Simulation summary

With HSE06-D3(BJ)//r²SCAN+rVV10, we obtain for the reaction Ga(CH3)3(g) → Ga(CH3)2* + CH3* (dissociative adsorption; Ga(CH3)2 goes to the As atom and CH3 to the Ga atom) at two bonded surface atoms (bare Ga and bare As) on bare In0.5Ga0.5As(110) surface (1.46 nm² supercell) (remark: not checked against measurements; one random arrangement of the alloy) a reactant adsorption energy (negative if bound) of -1.20 eV and a reaction energy ΔE, separated reactants → product of -1.56 eV. With r²SCAN ΔSCF, we obtain for a pair made of a silver-on-zinc substitution and a gallium-on-zinc substitution in wurtzite zinc(II) oxide (space group P6_3mc, No. 186) (charge 0, atom: Ga with 4 O at 1.82 to 1.88 Å, part of the defect) (remark: such values missed their lab check, which had only other elements) a Ga 2p BE shift referenced to the gallium-on-zinc defect with charge +1 of -0.54 eV, an initial-state contribution to the Ga 2p core-level shift relative to substitutional Ga on the Zn site in charge state +1 of -0.54 eV and a Ga 2p XPS shift due to final-state effects (referenced to gallium substituting for zinc in the +1 charge state) of 0.00 eV. Calculations on a pair made of a zirconium-on-hafnium substitution and an oxygen vacancy in monoclinic hafnium dioxide (space group P2_1/c, No. 14) (charge -1, spin 1/2, on the O site with 4 Hf at a mean 2.20 Å, about C1 symmetry, nucleus: Hf with 6 O at 2.02 to 2.28 Å, 3.28 Å from the atom with the most spin) with DD-PBE0 on HSE06 geometries (remark: hardly checked against measurements for such a metal; the orbital term is left out, and may be large; the isotropic part lacks core polarization) yield an isotropic component of the ¹⁷⁷Hf hyperfine tensor of -4.03 MHz and a dipolar ¹⁷⁷Hf hyperfine coupling constant T (A∥ = a_iso + 2T) of -2.64 MHz. With r2SCAN, we obtain for an extra Ga atom in amorphous WSi2 (relaxed from the largest voids, mean over sites) (remark: this method missed its lab check; a learned potential made the glass; other atoms move most in some hops; single hops understate the barrier to diffusion) an activation energy of the lowest-barrier elementary jump of 0.83 eV and an E_sol(TS) of the lowest-barrier hop, ref. bulk Ga of 1.42 eV.